Ag$_6$Cu$_8$NiPt in Pm, monoclinic, (010) in-plane biaxial strain of +2.4%, no out-of-plane cell relaxation | PET-OMAD-S (machine-learned potential) | energy relative to the unstrained structure: 14.74 meV atom⁻¹ | average in-plane stress (tensile positive): 6.755 GPa
Co$_3$Mn$_3$N$_2$Ni$_2$ in Pmmm, orthorhombic | PBEsol | V/N: 10.1 Å³ per atom
CuGeIn$_2$O$_6$ in P$\bar{6}$m2, hexagonal | PBEsol | V/N: 11.7 Å³ per atom
CO$_2$ in R32, rhombohedral | MACE-MPA-0 (machine-learned potential) | enthalpy of formation: -0.96 eV atom⁻¹
NiSi in P63/mmc | LDA | N(E$_F$): 0.485 states/eV per atom | Fermi-surface average of v$_F$: 6.899 10⁵ m/s
N$_2$ScY in P4/mmm, tetragonal, under uniaxial strain of -4.5% in the [100] direction | r2SCAN | V/N: 12.8 Å³ per atom
O$_6$Pb$_2$SnTi in I4mm, tetragonal | PBE | harmonic mean of the directional hole effective masses: 0.733 m_0 | C11: 202.0 GPa | C12: 44.89 GPa | C13: 46.49 GPa | C33: 50.99 GPa
B$_4$N$_3$P in Pmm2, orthorhombic, under uniaxial strain of +2.4% in the [010] direction | PET-MAD-S 1.6 (machine-learned potential) | V/N: 7.3 Å³ per atom
MoTe2, sheet, +4% biaxial strain in its plane | Stillinger-Weber (force field) | energy relative to the unstrained structure: 36.00 meV atom⁻¹ | mean normal membrane stress (tension positive): 3.591 N/m
Na2CoNiO4 in P-3m1, biaxially strained by +0.8% in the (0001) plane | PBEsol | V/N: 9.7 Å³ per atom
HfVO4 in I-4m2 | PBEsol | magnetic moment per atom: 0.17 μB per atom
GeSi2N4 in Cc | PBE (remark: doubtful) | harmonic mean of the directional hole effective masses: 1.415 m_0